Compound, Symmetry, System, Functional, Atomic volume [A^3/atom]
ordered Hf0.5Zr0.5MnFeP2, "C222, no. 21", -, TM, 12.6
NbTaSi3C5, "P3m1, no. 156", under 1.5 GPa pressure, r2SCAN+SOC, 11.8